Simulation summary

[r2SCAN+rVV10] orthorhombic CsSnBr3 [Pnma]: electron effective mass = 0.30 electron masses
[r2SCAN] RhSbTe [P213]: electron effective mass = 1.31 electron masses
[r2SCAN] AgAuCl4 (silver gold chloride) [I-4]: electron effective mass = 2.67 electron masses
[r2SCAN] ordered Hg0.5Zn0.5I2 [P21/m]: electron effective mass = 0.28 electron masses
[r2SCAN+rVV10] CuSi2P3 [Cc]: electron effective mass = 0.37 electron masses
[r2SCAN] BaAg2MgV2O8 [P-3]: electron effective mass = 8.74 electron masses
[r2SCAN] MgZnSi2O6 [Pbcn]: electron effective mass = 0.49 electron masses
[r2SCAN] HfSnN2 [P4/nmm]: electron effective mass = 0.19 electron masses
[r2SCAN] Sr3PbS4 (strontium lead sulfide) [Pm-3m]: electron effective mass = 0.24 electron masses
[r2SCAN+rVV10] 1T-PtS2 [P-3m1]: electron effective mass = 0.35 electron masses
[r2SCAN+rVV10] AsTeI [C2/m]: electron effective mass = 0.25 electron masses
[r2SCAN] Tl3TaS4 [I-43m]: electron effective mass = 1.17 electron masses
[r2SCAN+D4] BiBr3 (bismuth bromide) [R-3]: electron effective mass = 0.81 electron masses
[r2SCAN] SrPbMgS4 [I-4]: electron effective mass = 0.94 electron masses
[r2SCAN] Tl2FeBrF4 [P4/mmm]: electron effective mass = 48.73 electron masses
[r2SCAN+rVV10] ZnAu2SiSe4 [I-4]: electron effective mass = 0.07 electron masses
[PBE] intermetallic Os2HfSn [Fm-3m]: electron effective mass = 0.96 electron masses
[r2SCAN] KMnSb (potassium manganese antimonide) [P4/nmm]: electron effective mass = 1.34 electron masses
[r2SCAN] beta-PbO [Pbcm]: electron effective mass = 0.40 electron masses
[r2SCAN] h-BN-type MgO: electron effective mass = 0.38 electron masses
[r2SCAN] Li2SrV2O7 (lithium strontium vanadium oxide) [I4/mmm]: electron effective mass = 0.41 electron masses
[r2SCAN+rVV10] intermetallic K3AuSn4 [Pmmn]: electron effective mass = 0.32 electron masses
[r2SCAN] LaMg2I7 (lanthanum magnesium iodide) [P21/m]: electron effective mass = 1.51 electron masses
[HSE06 with spin-orbit coupling where it matters] ZrSeS2 [P21/m], carriers: electrons: electron effective mass = 0.40 electron masses